{"compound": "LaRh3Ga2", "space_group": "P6/mmm", "method": "r2SCAN", "remark": "has imaginary modes", "phonon ω_min (imaginary modes negative) [cm-1]": -25, "upper limit of the phonon spectrum [cm-1]": 310}